Computed values

formula & space group & system & method & remark & result \\
\hline
tetragonal As$_2$OSr$_4$ & I4/mmm, No. 139 & - & the Wannier-Mott model (on r²SCAN's masses and permittivity) & by the Wannier-Mott model & calculated binding energy of the exciton associated with the optical gap 0.05 eV \\
tetragonal Cd$_3$MgTe$_4$ & I$\bar{4}$2m, No. 121 & temperature: 300, mass of: Cd, mass: 171.2 & Boltzmann equation in r²SCAN, with Cd's mass set to 171.2 & - & Tr(κ$_{ph}$)/3 at T = 300 K from the phonon Boltzmann equation at the r2SCAN level, with one atomic species assigned a different mass 3.45 W/m·K; largest principal value of the r2SCAN BTE lattice thermal conductivity tensor at 300 K with the mass of one element artificially altered 3.51 W/m·K; lowest directional κ$_L$ at 300 K (r2SCAN, phonon BTE, mass of one element altered) 3.33 W/m·K; lattice thermal conductivity anisotropy κ$_{max}$/κ$_{min}$ at 300 K with one element's mass changed (BTE, r2SCAN) 1.06; direction-averaged κ$_L$ at 300 K without isotope scattering (r2SCAN phonon BTE, modified atomic mass for one element) 3.49 W/m·K; mean fractional linewidth ⟨Γ/ω⟩ at T = 300 K from the phonon BTE (r2SCAN, one element assigned a different mass) 2.00 % \\
rhombohedral ClGdH$_2$ & R$\bar{3}$m, No. 166 & - & r²SCAN+rVV10 & without scattering by spins & isotropic average of the lattice thermal conductivity tensor at 300 K without isotopic disorder (phonon Boltzmann equation, r2SCAN meta-GGA) 14.32 W/m·K \\
rhombohedral Pt$_3$Te$_8$ & R$\bar{3}$, No. 148 & - & isotropic Eliashberg theory in PBEsol, with spin-orbit coupling & - & superconducting transition temperature from isotropic Eliashberg theory including spin-orbit coupling 2.5 K \\
orthorhombic Ge$_3$Mn$_2$V & Cmmm, No. 65 & - & r2SCAN & - & D$_{calc}$ 6.56 g/cc; energy above the lowest-energy combination of other phases 81 meV atom⁻¹; energy of cohesion 3.93 eV atom⁻¹; density of states at the Fermi energy 0.48 per eV per atom \\
(0001)-oriented hexagonal Sn$_3$ZnZr$_5$ surface & P6$_3$/mcm, No. 193 & - & r2SCAN & - & E$_{vac}$ − E$_F$ 3.43 eV \\
Pd4Cu3Al2 & I4/mmm & (219) surface & r2SCAN & - & surface energy per unit area 1.71 J m⁻² \\
silinaite (NaLiSi$_2$O$_5$·2H$_2$O) & - & - & r2SCAN & - & B$_0$ 53 GPa \\
Mg4In3 & Immm & - & r2SCAN & - & magnetic moment per atom 0.00 μ_B/atom \\
triclinic Ca$_4$O$_{20}$Si$_4$Sn$_3$Ti & P$\bar{1}$, No. 2 & gap: HSE06, wavelength: 589, thickness: 500 & an independent-particle absorption spectrum (r²SCAN, shifted to HSE06's gap) & - & calculated optical absorption edge minus bandgap 0.32 eV; index of refraction n for 589 nm light 1.80; Δn at 589 nm 0.056 \\
hexagonal AlHfPt & P$\bar{6}$2m, No. 189 & - & the Boltzmann equation for a metal (on r²SCAN's electron-phonon coupling, with PBEsol's spin-orbit correction) & - & electron mean free path λ at 300 K (r2SCAN, with any SOC correction) 2.7 nm; resistivity due to electron-phonon scattering at 300 K 69.76 uOhm cm; 300 K resistivity of 8-nm-wide square nanowires from r2SCAN, corrected for spin-orbit interaction where applicable 36.7 uOhm cm; Drude relaxation time at 300 K (r2SCAN, with any spin-orbit correction) 6.6 fs; maximum-to-minimum directional resistivity ratio from r2SCAN with any spin-orbit coupling correction 5.48; ρ$_{ph}$(300 K) along the best-conducting direction (r2SCAN, SOC-corrected where applicable) 31.74 uOhm cm \\
defect chalcopyrite zinc gallium telluride & - & - & r2SCAN & - & clamped-ion dielectric permittivity ε(∞) 8.93; lowest optical phonon frequency ω$_{opt}$(Γ) 62 1/cm; maximum zone-center phonon frequency with LO-TO splitting 222 1/cm; average frequency ω$_{avg}$ of the polar lattice vibrations 148 1/cm \\
monoclinic Cs$_2$GeSe$_3$ & C2/m, No. 12 & - & AMSET without the carriers' screening of phonons (r²SCAN's bands fitted to HSE06's, with spin-orbit coupling) & - & electron mobility at 900 K (AMSET) 0.0 cm²/Vs; maximum n-type power factor at 900 K (AMSET) 0.4 μW/(cm K²); thermoelectric power from AMSET for 10¹⁹ electrons/cm³ at 900 K -484 uV/K; maximum figure of merit zT under electron doping at 900 K using an assumed lattice thermal conductivity 0.04; electron drift mobility along the second-best axis at T = 900 K from AMSET 0.0 cm²/Vs; polar optical phonon scattering rate of electrons in the pure crystal at 900 K 1777.6 per ps \\
orthorhombic Ag$_2$SeSnTe$_2$ & Cmc2$_1$, No. 36 & gap: G0W0, wavelength: 248, thickness: 500 & r²SCAN with independent particles and G0W0's gap & - & polarization anisotropy of the absorption onset 0.22 eV; α at λ = 248 nm 79.66 per μm; theoretical maximum solar cell efficiency for a film 500 nm thick 7.9 %; high-frequency dielectric constant ε$_∞$ in the independent-particle approximation 12.20 \\
Fe2SiS4 & Pnma & - & r2SCAN & - & E$_{form}$ -0.60 eV atom⁻¹ \\
hexagonal Hf$_5$Si$_3$ & P6$_3$/mcm, No. 193 & - & PBEsol & - & B$_0$ 149 GPa \\
tetragonal BaHfN$_2$ & P4/nmm, No. 129 & - & r2SCAN & - & κ$_{ph}$,a (300 K, r2SCAN BTE) 7.56 W/m·K; r2SCAN lattice thermal conductivity κ$_L$ in the b direction at 300 K from the phonon Boltzmann equation 7.56 W/m·K; c-axis lattice thermal conductivity at 300 K from the Boltzmann transport equation with r2SCAN 4.21 W/m·K; Λ$_{50}$ at 300 K (phonon BTE, r2SCAN) 14.0 nm; isotropic average of the lattice thermal conductivity tensor at 300 K without isotopic disorder (phonon Boltzmann equation, r2SCAN meta-GGA) 6.48 W/m·K; four-phonon contribution to the total scattering rate of heat-carrying phonons at 300 K (BTE, r2SCAN) 10.9 % \\
tetragonal As$_2$TeY$_3$ & I4/mmm, No. 139 & - & the Boltzmann equation for a metal (r²SCAN, scaled by Ziman's formula, with PBEsol's spin-orbit correction) & - & resistivity due to phonon scattering at 77 K, calculated with Ziman's formula 3.16 uOhm cm \\
tetragonal GeNdSc & I4/mmm, No. 139 & - & r2SCAN & 4f moments left out & largest local moment 0.25 μ_B; magnetic polarization J 0.16 T; absolute spin polarisation at the Fermi level 50 %; energy of the lowest non-ferromagnetic order relative to the ferromagnetic state 15 meV per magnetic atom \\
rhombohedral O$_{12}$Sc$_6$W & R$\bar{3}$, No. 148 & - & r2SCAN & - & electronic contribution to the dielectric constant from r2SCAN 4.82 \\
orthorhombic Ni$_3$S$_8$Ta$_2$ & Pbam, No. 55 & - & r2SCAN & - & calculated electronic band gap 0.71 eV \\
orthorhombic Ba$_2$CdTe$_3$ & Pnma, No. 62 & - & HSE06 & - & calculated smallest direct gap 2.16 eV; calculated SOC-corrected band gap 1.90 eV \\
monoclinic CoCu$_2$Sc$_8$ & C2/m, No. 12 & - & r2SCAN & - & D$_{calc}$ 4.12 g/cc; energy above the lowest-energy combination of other phases 2 meV atom⁻¹; energy of cohesion 4.23 eV atom⁻¹; density of states at the Fermi energy 0.53 per eV per atom \\
Zn4SeS3 & P-43m & - & r2SCAN & - & D$_{calc}$ 4.46 g/cc; energy above the lowest-energy combination of other phases 8 meV atom⁻¹; energy of cohesion 3.10 eV atom⁻¹ \\